DFT results

bismuth nickelate (BiNiO₃) (space group No. 11); r2SCAN+U shifted to the HSE06 gap; refractive index (589 nm, nearly ⊥ bc plane): 2.26; refractive index along the b axis at 589 nm: 2.46; n (λ = 589 nm, E at 4° to c): 2.60